Simulation summary

Q: What does r2SCAN+rVV10 give for a (001)-cut slab of alpha-PbO₂-type SnO₂ (Pbcn) with 3 cationic layers and vacuum on both sides (indexed on a 4.7 × 5.7 × 5.2 Å cell, bare) (remark: this method missed its lab check)?
A: The change from the bulk in the spacing between cation layers 1 and 2 (counted from the surface, mean of both faces) is 0.0 %.

Task: estimate the DD-r2SCAN result for the selenium-hydrogen pair (Se_{As}–Hᵢ) in zinc-blende GaAs (F4̄3m) (net spin 0 μB at charge +2 and 1 μB at charge +1, in a metastable form at charge +1) (remark: one charge is never the lowest (negative U); the pair isn't bound at some charges).
Answer: mass-weighted displacement ΔQ between the charge states (+2/+1) 3.01 amu^½ Å and largest displacement of an atom between the charge states (+2/+1) 0.21 Å

Q: What does B3LYP-D4/C-PCM give for the first intermediate of hydrolytic Si-N bond scission in SiF₃-NHSiH₃, a cluster representing silicon nitride, in water (1 further explicit water, in pure water, associative path; at this point: adduct)?
A: The Si-N distance (bond to the leaving group) is 1.700 Å, the Si-O distance (new bond) is 1.925 Å and the angle between the new bond and the bond to the leaving group is 88 degrees.

Q: What does RPBE//rev-vdW-DF2 give for adsorbed Al(CH₃)₂Cl on Al-terminated Al₃Ta(110) carrying 5.7 pre-adsorbed I per nm² (1.4 nm² cell) (remark: the same calculation in rev-vdW-DF2 missed its lab check on clean surfaces; it binds differently on the clean surface)?
A: The change in adsorption energy from the clean surface (positive if weaker) is 0.62 eV.

Q: What does ωB97M-V/SMD//B3LYP-D4 give for SiH(OH)₂-H with aqueous solvation (before any attack on the bond shown by the dash)?
A: The Si-H Wiberg bond order (bond to the leaving group) is 0.87, the intrinsic atomic orbital charge on the central Si is 1.41 e, the intrinsic atomic orbital charge on the leaving H is -0.22 e, the HOMO energy is -11.205 eV and the LUMO energy (may be a diffuse state) is 0.909 eV.

Task: estimate the rev-vdW-DF2 result for CH₃CH₂CH₂ adsorbate on Al/Cu-terminated θ-phase CuAl₂(101) (remark: this method missed its lab check).
Answer: formation energy (against CH4(g) and H2(g)) 1.50 eV

Q: What does DD-r2SCAN give for F on O's site next to Zr on La's site in hexagonal La2O3 (P-3m1) (in its lowest form at each charge) (remark: the supercell may bias an open shell's anisotropy; not checked against measurements)?
A: The slope of the formation energy with tensile biaxial strain in the (001) plane (charge +1, Fermi level at the valence band top) is 50 meV/%, the slope of the formation energy with tensile strain under uniaxial stress along [100] (charge +1, Fermi level at the valence band top, minimum over orientations) is -38 meV/% and the slope of the formation energy with tensile strain under uniaxial stress along [100] (charge +1, Fermi level at the valence band top, maximum over orientations) is 43 meV/%.

Task: estimate the RPBE//r2SCAN+rVV10 result for the etch step (*Ge)3Ge(CH3) + HF(g) → (*Ge)2GeF(CH3) + *GeH (HF breaking the Ge-Ge back bond) on Ge(111), with one H on each top Ge atom (1.25 nm² cell) (remark: r2SCAN+rVV10 missed its lab check on barriers).
Answer: activation barrier (from the adsorbed state) 2.23 eV, transition-state energy (relative to the separated reactants) 2.22 eV and reverse barrier 1.25 eV

Task: estimate the r2SCAN + one-dimensional multiphonon theory with HSE06 coupling result for the vacancy-fluorine pair (V_{In}–Fᵢ) in bixbyite In₂O₃ (on the In site with 6 O neighbours at a mean 2.19 Å, net spin 2 μB at charge 0 and 1 μB at charge -1) (remark: the same atoms are lower as another defect; one charge is never the lowest (negative U); the host also self-traps holes; from an extrapolated curve; other routes probably dominate; such values missed their lab check badly, and real capture can be far faster).
Answer: direct multiphonon capture cross-section at 300 K (hole capture at charge -1) 1.7e-15 cm²

Q: What does r2SCAN+rVV10 on rescaled r2SCAN geometries give for S trapped at a vacancy in hexagonal Ti (P6₃/mmc) (S next to 10 Ti, including the vacancy's formation, S taken from H2S with release of H2) (remark: not checked against measurements)?
A: The solution energy (without zero-point energy) is -1.20 eV and the solution energy (with zero-point energy from r2SCAN) is -1.29 eV.

Task: estimate the B3LYP-D4/C-PCM result for the first transition state in the aqueous oxidation of the Si-Sb bond of SiH2(OH)-SbH2 (a cluster model of antimony-doped silicon) by H2O2 with F⁻ (3 further explicit waters, etchant at 1 mol/L, its parts already together, multistep oxidation; at this point: Si-O forms and H transfer).
Answer: Si-Sb distance (bond to the leaving group) 2.612 Å, magnitude of the imaginary frequency 73 cm-1, Si-O distance (forming bond) 2.145 Å and angle between the forming bond and the bond to the leaving group 86 degrees

Q: What does r²SCAN give for a lithium dopant on a zirconium site (Li_{Zr}) in baddeleyite (ZrO₂) (charge -1, C1 symmetry, local vibrational mode: the only one, mainly a stretch of O-O) (remark: its lab check passed, but had no case like this)?
A: The harmonic wavenumber is 869 cm-1, the harmonic wavenumber (¹⁸O in place of ¹⁶O at the defect's O) is 844 cm-1 and the harmonic wavenumber (¹⁸O in place of ¹⁶O at an O 1.48 Å from the defect's O) is 846 cm-1.

Task: estimate the RPBE result for substitutional germanium (Ge_{Co}) in fcc Co (remark: this method missed its lab check).
Answer: change in formation energy at a hydrostatic volume change of -1.5% 39 meV, change in formation energy at a hydrostatic volume change of +1.5% -37 meV, change in formation energy at -2% biaxial strain in the (111) plane 73 meV, change in formation energy at +2% biaxial strain in the (111) plane -72 meV, change in formation energy at -1% strain under uniaxial stress along [100] 6 meV and change in formation energy at +1% strain under uniaxial stress along [100] -7 meV

Q: What does HSE06 give for F on N's site next to Sc on Ga's site in wurtzite GaN (P63mc) (net spin 0 μB at charge +2 and 1 μB at charge +1) (remark: one charge is never the lowest (negative U); one vibration describes it poorly; from an extrapolated curve; such barriers missed their lab check, and real ones can be far lower)?
A: The classical capture barrier from the configuration-coordinate curves (electron capture at charge +2) is 0.16 eV, the Marcus capture barrier (electron capture at charge +2) is 0.16 eV and the Marcus capture barrier (hole capture at charge +1) is 0.31 eV.

Task: estimate the r2SCAN+rVV10//rev-vdW-DF2 result for the reaction Al(CH₃)₃* → Al(CH₃)₂* + CH₃* on the Al/Sc termination of Al₃Sc(111) precovered by N(CH₃)₂ at 4.3 per nm² (1.16 nm² cell) (remark: the same calculation in rev-vdW-DF2 missed its lab check on clean surfaces' barriers; the surface itself rearranges; the saddle has no imaginary mode on a rigid slab; the layer rearranges into a higher form than its reference, and a lower one may exist; the barrier may be too low, as DFT didn't follow the whole path).
Answer: activation barrier from the adsorbed reactant 1.20 eV

Task: estimate the r²SCAN result for an O atom (bonded to 2 In and 1 Ga; 1.63 Å from the defect) at interstitial H (charge +1; as a hydroxyl; nearest metals In at 2.6 Å, In at 2.6 Å, Ga at 2.6 Å, Ga at 2.7 Å and In at 3.0 Å) in a-InGaZnO (In:Ga:Zn = 3:2:1) (remark: such values missed their lab check; a learned potential made the glass).
Answer: quadrupole coupling C_Q of ¹⁷O 3.03 MHz and field-gradient asymmetry η 0.30

Q: What does rev-vdW-DF2 give for CH₃CH(CH₃)OH(ads) → CH₃CH(CH₂)OH(ads) + H(ads) on Ru(0001) with 1.3 nm⁻² of preadsorbed 2,3-dimethylbutadiene (1.59 nm² cell, dmbd: 2,3-dimethylbutadiene) (remark: this method missed its lab check on clean surfaces' barriers; the clean surface's cell may differ in width)?
A: The energy of the transition state less that on the clean surface, both relative to the gas is 0.27 eV.

Q: What does PBE0-D3(BJ)/SMD//B3LYP-D4 give for the aqueous cleavage of the Hf-O bond of Hf(OH)3-OTi(OH)3 (a cluster model of doped or mixed HfO2) by HCl (3 further explicit waters, etchant at 1 mol/L, its parts already together, an alternative to the lowest path found, a path on which the metal first binds the new group) (remark: this method missed its lab check; the metal has fewer neighbors than in many solids, so may react far more easily than its film; the metal may hold too few waters; ωB97M-V's barriers on metals are below measured ones; forms with a further bridge, which can be much lower, were left out)?
A: The Gibbs energy barrier at 25 °C (largest rise from the reactants or any minimum reached first) is 78.4 kJ/mol.

Task: estimate the r2SCAN+rVV10 result for the reaction Si-O + HBr → Si-Br + H-O of one molecule with one Si-O bond in amorphous HfSiO4 (at one 1.6 Å bond picked as typical, with the attacked Si bonded to 4 O, and the leaving O to 2 Si at an angle of 131° to the bond) (remark: this method missed its lab check on reaction energies; a learned potential made the glass; the search is unsure in glasses with a metal; the molecule splits at another bond first; the attacked bond doesn't fully break).
Answer: free energy of reaction (each gas at 1 bar, 25 °C) 2.14 eV, free energy of reaction (each gas at 1 bar, 400 °C) 2.73 eV and free energy of reaction (each gas at 1 bar, 900 °C) 3.47 eV

Q: What does RPBE ΔSCF on r2SCAN+rVV10 geometries give for a surface N atom (bonded to 5 Ti, and to B of the adsorbate; 0.1 Å below the adsorbate-free surface's top heavy atom) beside the adsorbed product of the step BH3 → BH2* + H* on bare TiN (100) substrate (coverage 0.86 per nm²) (remark: its lab check passed, but had no case like this; the product may have lower forms)?
A: The core-level N 1s binding energy (from the Fermi level, calibrated to one measured line) is 397.79 eV and the core-level N 1s binding-energy shift (relative to the substrate's own line) is 0.57 eV.

Task: estimate the HSE06 result for oxygen interstitial close to the amorphous Al₂O₃/amorphous In₃GaZn₂O₈ interface (2.3 Å into the amorphous Al2O3 from interface 1, bonded to 2 O at charge +2, bonded to 1 Al + 1 In + 1 Zn at charge -2) (remark: one site in one model; the defect moves or rebonds away from this site; its depth differs with its charge; this method missed its lab check).
Answer: effective correlation energy U (charge 0) 0.86 eV and effective correlation energy U (charge -1) -0.09 eV

Q: What does r2SCAN+rVV10//rev-vdW-DF2 give for adsorbed SiH₃SiH₂ on Si-terminated CoSi₂(111) carrying 5.4 pre-adsorbed Co per nm² (1.12 nm² cell) (remark: the same calculation in rev-vdW-DF2 missed its lab check on clean surfaces; may include the slab's own magnetism; a bond is so stretched that an adsorbate may be little more than its pieces)?
A: The change in adsorption energy from the clean surface (positive if weaker) is -1.40 eV.

Task: estimate the PBEsol on r2SCAN geometries result for a niobium dopant on a nickel site (Nb_{Ni}) in trigonal Ni₂Al₃ (P3̄m1) (remark: not checked against measurements; may not be converged with the cell's size).
Answer: solution energy (against bulk Nb and bulk Ni) 3.84 eV

Task: estimate the LAK on r2SCAN geometries result for a Zn atom (bonded to 4 O; 3.58 Å from the defect) at an O vacancy holding one H (charge +1; as H on metal; the missing O was bonded to 1 Ga and 2 Zn; nearest metals Ga at 1.8 Å, Zn at 1.9 Å, Zn at 2.4 Å, Zn at 3.3 Å and Zn at 3.4 Å) in non-crystalline Ga-Zn oxide of metal composition Ga:Zn = 1:2 (remark: such values missed their lab check; a learned potential made the glass).
Answer: quadrupole coupling C_Q of ⁶⁷Zn -24.4 MHz